Computed values

We ran r²SCAN+rVV10 on a t-Hf₀.₅Zr₀.₅O₂ (112) slab in vacuum (P42/nmc, 8 cation layers) (indexed on a 3.6 × 3.6 × 5.2 Å cell, Hf and Zr in alternate planes, with 4 H2O taken up on each face per 37 Å² cell) (remark: not checked against measurements; it may have no barrier to the lower form; only metastable) and found that its mean cation Bader charge Q_B in cation layer 1 from the surface, averaged over the upper and lower faces is 2.71 e, its mean cation Bader charge Q_B in cation layer 2 from the surface, averaged over the upper and lower faces is 2.66 e, its mean cation Bader charge Q_B in cation layer 3 from the surface, averaged over the upper and lower faces is 2.68 e and its mean cation Bader charge Q_B in cation layer 4 from the surface, averaged over the upper and lower faces is 2.68 e.
We ran r²SCAN+rVV10 on an isolated slab with 6 metal-atom layers built from bulk ferroelectric Pca21 ZrO₂ in the (100) orientation (polar axis c, at -1.5% biaxial strain, bare) (remark: not checked against measurements) and found that its mean cation Bader charge Q_B in cation layer 1 from the surface, averaged over the upper and lower faces is 2.60 e, its mean cation Bader charge Q_B in cation layer 2 from the surface, averaged over the upper and lower faces is 2.67 e and its mean cation Bader charge Q_B in cation layer 3 from the surface, averaged over the upper and lower faces is 2.67 e.
When an isolated slab with 12 metal-atom layers built from bulk ferroelectric Pca21 HfO₂ in the (101) orientation (polar axis c, with 1 × (OH⁻ added on the positive face and H⁺ added on the negative face) per 36 Å² cell) is calculated with r²SCAN+rVV10 (remark: not checked against measurements), the average Bader charge on the cations of cation plane 1, counting from the surface with positive polarization charge is 2.60 e, the average Bader charge on the cations of cation plane 2, counting from the surface with positive polarization charge is 2.65 e, the average Bader charge on the cations of cation plane 3, counting from the surface with positive polarization charge is 2.67 e, the average Bader charge on the cations of cation plane 4, counting from the surface with positive polarization charge is 2.66 e, the average Bader charge on the cations of cation plane 5, counting from the surface with positive polarization charge is 2.66 e and the average Bader charge on the cations of cation plane 6, counting from the surface with positive polarization charge is 2.66 e.